Simulation summary

BeZn3TeS3 (space group R3m) was studied in HSE12, where its average volume per atom equals 20.4 Å^3/atom.